transition-state theory on r2SCAN+rVV10 predicts that the reaction Ge2H6(g) → GeH3* + GeH3* (dissociative adsorption; the two halves go to facing atoms of two dimer rows) at whichever two nearby dimer atoms give the lowest path (bare Si and bare Si) on adsorbate-free Si(001)-(2×1) strained biaxially by −1.5% in the surface plane (lateral cell area of 2.29 nm²) (remark: this method missed its lab check on barriers; a state with two lone dangling bonds may have a lower, spin-polarized form) has a log10 of the rate constant of crossing the barrier in s⁻¹ (from the adsorbed state, 800 °C) of 9.7 and a log10 of the rate constant of crossing the barrier in s⁻¹ (from the adsorbed state, 1000 °C) of 10.2.